DFT results

Sc3MoN4 (P2/c) / r2SCAN+rVV10 / highest magnetic moment on any atom: 0.89 μ_B / magnetisation μ0M: 0.00 T / lowest energy among non-FM spin configurations, referenced to FM: -97 meV per magnetic atom
Hf7 O16 W1 (P1, #1) / r2SCAN / highest magnetic moment on any atom: 0.92 μ_B / magnetisation μ0M: 0.00 T / lowest energy among non-FM spin configurations, referenced to FM: -1 meV per magnetic atom
SrFe2As2 (Sr-122) (I4/mmm, #139) / r2SCAN / highest magnetic moment on any atom: 2.86 μ_B / magnetisation μ0M: 0.00 T / absolute value of the spin polarization at EF: 0.00 % / lowest energy among non-FM spin configurations, referenced to FM: -226 meV per magnetic atom [measured: ordered moment = 0.94 μB (for Fe)]
Cu3 O4 (Cmmm, #65) / r2SCAN+U+rVV10 / highest magnetic moment on any atom: 0.33 μ_B / magnetisation μ0M: 0.14 T / absolute value of the spin polarization at EF: 100 % / lowest energy among non-FM spin configurations, referenced to FM: 6 meV per magnetic atom
Bi2 Gd4 O1 (Pmmn, #59) / r2SCAN+rVV10 / highest magnetic moment on any atom: 7.34 μ_B / magnetisation μ0M: 0.00 T / absolute value of the spin polarization at EF: 0.00 % / lowest energy among non-FM spin configurations, referenced to FM: -15 meV per magnetic atom
O8 Rh1 Si7 Sr24 (Pm, #6) / r2SCAN+rVV10 (remark: the magnetic order is undecided) / highest magnetic moment on any atom: 0.10 μ_B / magnetisation μ0M: 0.01 T / absolute value of the spin polarization at EF: 100 %
Ga1 Hf1 Ti2 (Cmcm, #63) / r2SCAN / highest magnetic moment on any atom: 0.44 μ_B / magnetisation μ0M: 0.00 T / absolute value of the spin polarization at EF: 0.00 % / lowest energy among non-FM spin configurations, referenced to FM: -6 meV per magnetic atom
F6 Li2 V1 (C2/m, #12) / r2SCAN (remark: the magnetic order is undecided) / highest magnetic moment on any atom: 0.77 μ_B / magnetisation μ0M: 0.12 T / lowest energy among non-FM spin configurations, referenced to FM: 0.0 meV per magnetic atom
Ge1 Mg1 Ni1 O4 (Imma, #74) / r2SCAN+U / highest magnetic moment on any atom: 1.69 μ_B / magnetisation μ0M: 0.00 T / lowest energy among non-FM spin configurations, referenced to FM: -8 meV per magnetic atom
Ca7 F48 Li1 Mg16 (P1, #1) / r2SCAN0 (remark: the magnetic order is undecided) / highest magnetic moment on any atom: 0.49 μ_B / magnetisation μ0M: 0.01 T
GdUO4 (I41/amd) / r2SCAN / highest magnetic moment on any atom: 6.87 μ_B / magnetisation μ0M: 0.90 T / lowest energy among non-FM spin configurations, referenced to FM: -1 meV per magnetic atom
F32 Ge7 Hf3 Tc1 Ti1 (Cm, #8) / optB88-vdW (remark: the magnetic order is undecided) / highest magnetic moment on any atom: 3.43 μ_B / magnetisation μ0M: 0.09 T
Ac6TaO12 (R-3) / r2SCAN / highest magnetic moment on any atom: 0.15 μ_B / magnetisation μ0M: 0.03 T / absolute value of the spin polarization at EF: 98 % / lowest energy among non-FM spin configurations, referenced to FM: 8 meV per magnetic atom
VW8In (R3m) / r2SCAN (remark: the magnetic order is undecided) / highest magnetic moment on any atom: 0.91 μ_B / magnetisation μ0M: 0.00 T / absolute value of the spin polarization at EF: 0.00 % / lowest energy among non-FM spin configurations, referenced to FM: -3 meV per magnetic atom
Ba1 Hf3 O24 Ti1 V7 (P1, #1) / HSE06 (remark: the magnetic order is undecided) / highest magnetic moment on any atom: 0.71 μ_B / magnetisation μ0M: 0.11 T / lowest energy among non-FM spin configurations, referenced to FM: 0.0 meV per magnetic atom
C1 Mg1 Sc2 (R-3m, #166) / r2SCAN / highest magnetic moment on any atom: 0.10 μ_B / magnetisation μ0M: 0.00 T / absolute value of the spin polarization at EF: 0.00 % / lowest energy among non-FM spin configurations, referenced to FM: -13 meV per magnetic atom